First-principles data

The (011) surface of Na5NdO4 in Immm was studied in DFT (r2SCAN), where its surface energy equals 0.47 J/m2.

the Ru4ZnAl2Sn(211) surface in P4/mmm, No. 123 was studied in r2SCAN+rVV10, where its surface energy equals 2.55 J/m2.

Within DFT (r2SCAN), the Lu4Rh7Ge6(100) surface in Im-3m, No. 229 is found to have a surface energy of 1.90 J/m2.

Within DFT (r2SCAN), the CsCl-type RuSi(100) surface in Pm-3m, No. 221 is found to have a surface energy of 1.89 J/m2.

the Ti3Co4Be7Si(01-18) surface in R-3m, No. 166 was studied in DFT (r2SCAN), where its surface energy equals 2.26 J/m2.

Within r2SCAN+rVV10, the (102) surface of Tl3NdSe3 in P21/m is found to have a surface energy of 0.22 J/m2.

the Sr16PdSn7O32(10-1) surface in P2/m, No. 10 was studied in DFT (r2SCAN), where its surface energy equals 1.04 J/m2.

Within DFT (r2SCAN), the HoOF(101) surface in Pnma, No. 62 is found to have a surface energy of 1.03 J/m2.

The (3-2-12) surface of (SF6)(F2) in R-3 was studied in r2SCAN+rVV10, where its surface energy equals 0.09 J/m2.

Within r2SCAN+rVV10, the (111) surface of La3RhC4 in C2/m is found to have a surface energy of 1.03 J/m2.

the Ti6Sn2O(10-11) surface in P-3m1, No. 164 was studied in DFT (r2SCAN), where its surface energy equals 1.71 J/m2.

the CaMoO3(121) surface in Pnma, No. 62 was studied in DFT (r2SCAN), where its surface energy equals 1.49 J/m2.

the In2Ti4N5(0001) surface in R-3m, No. 166 was studied in DFT (r2SCAN), where its surface energy equals 0.33 J/m2.

the MgPdPtPb(010) surface in Cmcm, No. 63 was studied in DFT-PBEsol, where its surface energy equals 0.63 J/m2.

the Sc3Ni7B2(01-18) surface in R-3m, No. 166 (spin-restricted) was studied in DFT (r2SCAN), where its surface energy equals 2.16 J/m2.

Within DFT (r2SCAN), the MgSiB2(211) surface in P42/mmc, No. 131 is found to have a surface energy of 1.35 J/m2.

Within DFT (r2SCAN), the BaLa2ZnO5(213) surface in I4/mcm, No. 140 is found to have a surface energy of 1.04 J/m2.

Within DFT-PBEsol, the Sc3Cu5(001) surface in P4/mmm, No. 123 is found to have a surface energy of 1.75 J/m2.

Within r2SCAN+U, the NaCa3Mn4HSi8O23(110) surface in P1, No. 1 (remark: may be polar) is found to have a surface energy of 0.88 J/m2.

Within DFT (r2SCAN), the CaAu(010) surface in Cmcm, No. 63 is found to have a surface energy of 0.62 J/m2.

the CdAlO2(0001) surface in R-3m, No. 166 was studied in r2SCAN+U, where its surface energy equals 0.29 J/m2.

the Cs2TlAgCl6(311) surface in Fm-3m, No. 225 was studied in r2SCAN+rVV10, where its surface energy equals 0.35 J/m2.

Within DFT (r2SCAN), the WIr(102) surface in Pnma, No. 62 is found to have a surface energy of 2.97 J/m2.

the Ba2Ca3Si2N6(110) surface in C2/c, No. 15 was studied in DFT (r2SCAN), where its surface energy equals 0.92 J/m2.